Simulation summary

PbCdSSe (R3m, rhombohedral) by PET-OMAD-S (machine-learned potential) → bulk modulus B0 63 GPa
Mo3SSe5 (Cm, monoclinic), freestanding sheet, 3 layers by HSE06@PBE → calculated Eg 1.31 eV
NbV3O8 (C2/m, monoclinic), Ru at the Nb position, 1 in 4 by r²SCAN (remark: doubtful) → electronic density of states near the Fermi level (within about 0.4 eV) 0.364 states/eV per atom, degree of spin polarisation around EF 99.35 %, total magnetization of the cell 13 μ_B, largest local magnetic moment (spin contribution) 1.093 μ_B
Ga3Te2Se (Cm) by PET-OMat-S+D3(BJ) (machine-learned potential) → frequency of the lowest Γ-point optical mode (negative values denote imaginary frequencies) 37.57 1/cm
Bi2Te3 (bismuth(III) telluride) (R-3m, rhombohedral), freestanding sheet, 3 layers by r2SCAN+D3(BJ) → directional harmonic mean hole mass ⟨1/mh*⟩⁻¹ 0.196 m_e
HfNbCN (R3m, rhombohedral) by PBE → a-axis length 3.194 angstrom, unit-cell edge length c 15.74 angstrom, mass density 10.66 g/cm^3, ⟨dNN⟩ 2.247 angstrom, shortest interatomic distance d_min 2.224 angstrom
silver indium telluride chalcopyrite by SevenNet-l3i5+D3(BJ) (machine-learned potential) → Hill shear modulus 9.56 GPa, isotropic Young's modulus in the Voigt–Reuss–Hill (VRH) scheme 26.51 GPa, C11 46.81 GPa, C12 34.74 GPa, C13 34.97 GPa, C33 47.24 GPa
chalcopyrite ZGP, (110) face, 3.9 Å film by PBE → CBM depth below vacuum 4.39 eV; vs experimental value: ZnGeP2 (I-42d): electron affinity = 3.58 eV